| compound | space group | functional | ΔE_f [eV per atom] |
|---|---|---|---|
| Ca2Rh3Pt2B4 | Fmmm | HSE06 | -0.70 |